Computed values

Calculations on a film of Ir(100) on MgO(100) with r²SCAN+rVV10 (remark: this method failed a lab check: work of separation) yield a work of separation of 1.09 J m⁻². With r²SCAN+rVV10, we obtain for a film of BaHBr(101) on ZnSe(110) a work of separation of 0.448 J m⁻², a shortest interfacial contact distance of 1.69 Å and an interface dipole potential step ΔV of -0.971 eV.